When Ca2Se3Sn2Te3 (Cm) is calculated with vdW-DF-cx (remark: doubtful: it includes the strain energy of another functional's geometry), the enthalpy of formation is -0.8 eV per atom.
We ran DFT (PBE) on AlAs3Ga2 (P3m1) (remark: doubtful: it includes the strain energy of another functional's geometry) and found that its enthalpy of formation is -0.4 eV per atom.
When GeSi2P4 (P21/m) is calculated with DFT (PBEsol), the enthalpy of formation is 0.1 eV per atom.
When ordered CoGe0.5Si0.5 (P21) is calculated with DFT (PBE), the enthalpy of formation is -0.4 eV per atom.
We ran DFT (PBE) on GeO6SiSn (P2) and found that its enthalpy of formation is -1.9 eV per atom.
We ran TPSS on Y2CO (R-3m) (remark: doubtful: it includes the strain energy of another functional's geometry) and found that its enthalpy of formation is -1.9 eV per atom.
We ran DFT (PBE) on In2TeS (Ima2) and found that its enthalpy of formation is -0.3 eV per atom.
We ran DFT (PBEsol) on Nb2MoSi6 (Immm) (remark: doubtful: it includes the strain energy of another functional's geometry) and found that its enthalpy of formation is -0.6 eV per atom.
When BaO6PbSn2 (I4mm) is calculated with DFT (PBEsol), the enthalpy of formation is -1.9 eV per atom.
When ordered Ta0.5Nb0.5Ru (P4/mmm) is calculated with r2SCAN meta-GGA, the enthalpy of formation is -0.3 eV per atom.
We ran DFT (PBEsol) on ordered Hf0.5Zr0.5N (Fdd2) and found that its enthalpy of formation is -1.9 eV per atom.
We ran rSCAN on Ge2Sn (P-6m2) (remark: doubtful: it includes the strain energy of another functional's geometry) and found that its enthalpy of formation is 0.1 eV per atom.
When Co2PtPd2Si5 (P4mm) is calculated with TPSS (remark: doubtful: it includes the strain energy of another functional's geometry), the enthalpy of formation is -0.3 eV per atom.
We ran vdW-DF-C09 on ordered Mg0.5Zn0.5O (P3m1) (P3m1 chemical order, 33% hetero-pairs) (remark: doubtful: it includes the strain energy of another functional's geometry) and found that its enthalpy of formation is -2.3 eV per atom.
We ran DFT (PBEsol) on HfNbRe2 (C2/m) and found that its enthalpy of formation is -0.1 eV per atom.
When CGe3Pb2Sn2 (R3m) is calculated with r2SCAN meta-GGA, the enthalpy of formation is 0.5 eV per atom.
We ran MACE-MPA-0 (machine-learned potential) on GeIn2O2 (C2/c) and found that its enthalpy of formation is -0.9 eV per atom.
We ran DFT (PBE) on GaIn6P7 (R3m) (remark: doubtful: it includes the strain energy of another functional's geometry) and found that its enthalpy of formation is -0.2 eV per atom.
When GeSi5 (I-4m2) is calculated with PET-OMat-S (machine-learned potential), the enthalpy of formation is 0.0 eV per atom.
When a sheet of Ge2SSe is calculated with DFT (PBEsol), the enthalpy of formation is -0.2 eV per atom.
We ran RPBE on Si4TaTi3 (Pmmm) (remark: doubtful: it includes the strain energy of another functional's geometry) and found that its enthalpy of formation is -0.4 eV per atom.
We ran DFT-LDA on Te2VZr6 (P-62m) and found that its enthalpy of formation is -0.5 eV per atom.
We ran DFT (PBE) on H2KLiO2 (Amm2) and found that its enthalpy of formation is -1.3 eV per atom.
We ran MACE-MPA-0 (machine-learned potential) on Ni5Pd3 (P2/m) and found that its enthalpy of formation is 0.0 eV per atom.
When HfN3TiZr (P3m1) is calculated with DFT (PBE), the enthalpy of formation is -1.7 eV per atom.
When B2 CaHg is calculated with SevenNet-l3i5 (machine-learned potential), the enthalpy of formation is -0.6 eV per atom. When it is measured, the formation enthalpy is -114 kJ/mol (298 K, Knudsen effusion mass spectrometry).
When GeSb2Se2Te2 (R3m) is calculated with DFT-LDA, the enthalpy of formation is -0.1 eV per atom.
We ran r2SCAN+rVV10 on cobalt monoaluminide (P-6m2) and found that its enthalpy of formation is -0.3 eV per atom. In experiments on CoAl (Pm-3m), the formation enthalpy is -110 kJ/mol.
We ran PET-OMat-S (machine-learned potential) on Ge9Pb (Imm2) and found that its enthalpy of formation is 0.1 eV per atom.
When Hf2N5NbZr2 (I4/mmm) is calculated with PET-OMat-S (machine-learned potential), the enthalpy of formation is -1.6 eV per atom.
When cubic perovskite AgF3Mg is calculated with DFT (PBEsol), the enthalpy of formation is -2.4 eV per atom.
We ran DFT (PBEsol) on Hg2STe (P4/mmm) (remark: doubtful: it includes the strain energy of another functional's geometry) and found that its enthalpy of formation is 0.0 eV per atom.